Computed values

r2SCAN meta-GGA predicts that a normal Si–Si bond plus one extra O atom near the interface of SiO<sub>2</sub> with strain-relaxed Si<sub>0.25</sub>Ge<sub>0.75</sub>(001) (in the Si<sub>0.25</sub>Ge<sub>0.75</sub>, 0.7 Å away from interface 2) (remark: one site in one model; not checked against measurements) has an E<sub>pass</sub> (vs. O<sub>2</sub> molecules, E<sub>F</sub> at Si<sub>0.25</sub>Ge<sub>0.75</sub> midgap, exothermic if negative) of -4.28 eV and a passivation reaction energy (negative if exothermic) from H2O, releasing H2 (Fermi level at mid-gap of Si0.25Ge0.75) of -1.80 eV.
HISS predicts that an extra O atom at the dangling bond of a C atom bound to three Si atoms near the interface of SiO<sub>2</sub> on the (0001) and (000-1) faces of 4H-SiC (0.9 Å from the SiO<sub>2</sub>/4H-SiC(000-1) C-face interface (interface 2), on the 4H-SiC side) (remark: one site in one model; the site was built around H, so may be tight; a lower structure may be missing; not checked against measurements) has a passivation energy (negative if exothermic) relative to molecular O<sub>2</sub>, for E<sub>F</sub> at the 4H-SiC mid-gap of -1.02 eV and a passivation reaction energy (negative if exothermic) from H2O, releasing H2 (Fermi level at mid-gap of 4H-SiC) of 1.74 eV.